Calculated properties

the reaction CCHCHCHC* → CHCHC* + CHC* on Sc/Si-terminated ScSi(010) (axes c < a < b)
functional: harmonic transition-state theory on rev-vdW-DF2
remark: this method missed its lab check on barriers; a much lower path may exist
base-10 logarithm of the forward reaction rate constant in s⁻¹ at 200 °C: -4.2
base-10 logarithm of the forward reaction rate constant in s⁻¹ at 300 °C: -1.1
base-10 logarithm of the forward reaction rate constant in s⁻¹ at 400 °C: 1.1
common logarithm of the rate constant of the back reaction in s⁻¹ per site, at 300 °C and unit coverages: 2.2

rutile MgF2 [P42/mnm], Ir on Mg's site
functional: HSE06
remark: spin-orbit coupling matters here, and is left out; less sure for a partly filled d or f shell; the host's gap may be too narrow
(−/2−) level relative to the valence band maximum: 8.71 eV
(−/2−) level's depth below the conduction band minimum: 0.76 eV

thermal ALD of Ni on Ni(111) from NiCp(NO), then CH3CH2I, then H2, doses: 10 Pa for 2 s then 100 Pa for 10 s then 100 Pa for 10 s, with 5 s purges
functional: a mean-field microkinetic model on rev-vdW-DF2 (worse than guessing on published processes)
remark: this model missed its lab check; may miss an oxide, with no Hubbard U; the model has no sink for the precursor's carbon, so any that stays limits growth; the precursor may go on decomposing, so the real window may end far lower; the film may be impure
low-temperature edge of the ALD window for temperatures scanned from 50 to 400 °C: 275 °C

low-cristobalite SiO₂(101) (single-silanol coverage: 4.9 nm⁻²), gain peak (mostly the O-H stretch of OH bonded to Hf and Si) in the infrared difference spectrum (after less before, reacting groups only, field normal to the surface, 20 cm-1 line width) of the step O-HfCl(OH)2* + H2O → O-Hf(OH)3* + HCl (earlier: HfCl4 binds at O-H and loses Cl as HCl, then H2O replaces the grafted group's Cl with OH, releasing HCl (twice)), simulation cell of 1.6 nm²
functional: r²SCAN+rVV10
remark: not checked against measurements; the product may have lower forms
increase in infrared intensity per cell (equivalent single line of the same height): 6.8 km/mol

non-crystalline In-Zn oxide of metal composition In:Zn = 2:1, O atom (neighbours Zn at 2.16 Å (which has 5 O), In at 2.27 Å (6 O), In at 2.28 Å (5 O), In at 2.28 Å (5 O), In at 2.34 Å (5 O); 2.38 Å from the defect) at an O vacancy holding one H (charge +1; as H on metal; the missing O was bonded to 3 In; nearest metals In at 2.0 Å, In at 2.3 Å, In at 2.4 Å, In at 3.1 Å and In at 3.2 Å)
functional: r2SCAN
remark: such values missed their lab check; a learned potential made the glass; the structure isn't a minimum in HSE06; the sign means little, as η is near 1
C_Q(¹⁷O): 1.79 MHz
EFG asymmetry parameter η: 0.96

pentatitanium trisilicide (Ti₅Si₃) [P6₃/mcm, hexagonal], Y-for-Si substitution (Y_Si)
functional: optB86b-vdW on r²SCAN geometries
remark: not checked against measurements
solution energy of Y relative to bulk Y and bulk Si: 5.06 eV

the reaction tmeda* → CH3N(CH2)CH2CH2N(CH3)CH3* + H* on Co/Si-terminated CoSi2(110), tmeda: tetramethylethylenediamine
functional: RPBE//rev-vdW-DF2
remark: not checked against measurements
reaction energy for separately adsorbed reactants and products: 0.26 eV

interstitial H near the h-BN/monolayer WSe₂ interface, 0.5 Å into the monolayer WSe2 from interface 2, bonded to 1 N at charge +1, bonded to 1 B at charge -1, Fermi level at the VBM of monolayer WSe2, against H2 molecules
functional: r²SCAN+rVV10
remark: one site in one model; not converged with the cell's size; not checked against measurements
E_f (q = -1): 2.77 eV

4H-silicon carbide, Sc-for-Si substitution complexed with a vanadium-for-Si substitution, 4H polytype, charge +1, spin 1/2, on the quasi-cubic site of Si and the quasi-cubic site of Si, about C1 symmetry, nucleus: C with 4 Si at 1.90 to 1.95 Å and 1 Sc at 2.94 Å, 3.17 Å from the atom with the most spin
functional: HSE06
isotropic ¹³C hyperfine coupling constant: 6.10 MHz
dipolar ¹³C hyperfine coupling constant T (A∥ = a_iso + 2T): 3.23 MHz
spin density integrated over the atom's Voronoi cell: 0.028 electrons
Ns↑ − Ns↓ in the atom's PAW sphere: 0.001 electrons
l = 1 component of the spin population in the atom's PAW sphere: 0.017 electrons

amorphous In-Ga-Zn oxide (In:Ga:Zn = 10:1:1), In atom (bonded to 6 O; 3.64 Å from the defect) at interstitial H (charge -1; as a hydroxyl; nearest metals In at 2.5 Å, In at 2.7 Å, In at 2.8 Å, Ga at 2.8 Å and Ga at 2.9 Å)
functional: r2SCAN
remark: such values missed their lab check, which had only other elements; a learned potential made the glass; it may ionize in a larger cell; metals trap two of the electrons, and in HSE06 such forms are almost never as stable as charge +1
¹¹⁵In quadrupolar coupling constant C_Q: -99 MHz
EFG asymmetry parameter η: 0.15

tantalum hemicarbide (Ta₂C) [P-3m1, trigonal], Os-for-C substitution (Os_C)
functional: r2SCAN
QTAIM atomic charge q(Os): -1.87 e
magnetic moment on the Os atom: 0 μB
trace of the relaxation volume tensor: 17.7 Å3
shortest osmium-tantalum distance: 2.32 Å

an O vacancy with added F near the interface of orthorhombic Hf0.5Zr0.5O2(100) on amorphous SiO2, 3.0 Å into the orthorhombic Hf0.5Zr0.5O2 from interface 1
functional: r2SCAN
remark: one site in one model; a nearby site is lower; a lower state of another sort isn't counted; not checked against measurements
binding energy (positive if bound) relative to a free F atom (Fermi level at the VBM of orthorhombic Hf0.5Zr0.5O2): 3.82 eV
binding energy (positive if bound) relative to a free F atom (Fermi level at mid-gap of orthorhombic Hf0.5Zr0.5O2): 6.05 eV

amorphous Si₃N₄ terminated with 4.3 F atoms and 4.3 NH groups per nm², etch step (*N)3SiF + HF(g) + NH3(g) → (*N)2SiF2 + *NH + NH3(g) (HF breaking the Si-N back bond, with NH3 as the proton's relay), Si site with initial bond lengths Si-F 1.58 Å and Si-N 1.73, 1.77, 1.80 Å, breaking the 1.80 Å bond, 1.16 nm² cell
functional: RPBE//r²SCAN+rVV10
remark: r2SCAN+rVV10 missed its lab check on barriers; a barrierless path may exist; a higher saddle may lie on the way; a lower path may exist; its edge-sharing tetrahedra may be unusually reactive; one patch of a glass that a learned potential made; one site of one small amorphous model; the saddle covers only a later part of the step; the surface is metastable, as it has a lower form
activation energy Ea referenced to the path's starting point: 2.49 eV
barrier height relative to the separated reactants: 1.48 eV

GaAlSb₂ [P-4m2, tetragonal], Ca-for-Ga substitution (Ca_Ga), ordered alloy, at the chemical-potential limit that minimizes the defect formation energy, μ_Ca = -2.25 eV and μ_Ga = -0.41 eV referenced to the elements
functional: r²SCAN+rVV10 with HSE06 band edges + a hydrogenic model with r²SCAN's band mass
remark: not checked against measurements
defect formation energy ΔHD,q (q = 0, EF = EV): 2.41 eV

β-gallium oxide, Ca-for-Ga substitution complexed with a Sn-for-Ga substitution (Ca_Ga–Sn_Ga), charge +1, spin 1/2, on the Ga site with 6 O at a mean 2.00 Å and the Ga site with 6 O at a mean 2.00 Å, about C1 symmetry, nucleus: Ca with 6 O at 2.12 to 2.32 Å, part of the defect, 2.3 Å from the atom with the most spin
functional: PBEsol on HSE06 geometries
remark: the isotropic part lacks core polarization
isotropic ⁴³Ca hyperfine coupling a: 1.93 MHz
anisotropic ⁴³Ca hyperfine constant b (A∥ = a + 2b): -0.18 MHz

non-crystalline In-Zn oxide of metal composition In:Zn = 5:1, In atom (neighbours O at 2.06, 2.14, 2.18 and 2.24 Å; nearest metal In at 3.29 Å; 1.95 Å from the defect) with the most spin in its sphere at an O vacancy with one H 2.5 Å away (charge 0; as H on metal; the missing O was bonded to 3 In and 1 Zn; the metals nearest to the vacant site are In at 2.0 Å, In at 2.4 Å, In at 2.5 Å, In at 2.5 Å and Zn at 3.7 Å)
functional: HSE06 on r²SCAN geometries
remark: a learned potential made the glass; it may ionize in a larger cell; this form is never the stable one in HSE06
Ns↑ − Ns↓ in the atom's PAW sphere: 0.128 electrons
p contribution to the atom's net spin in its projector augmented-wave (PAW) sphere: 0.081 electrons
nd↑ − nd↓ in the atom's PAW sphere: 0.006 electrons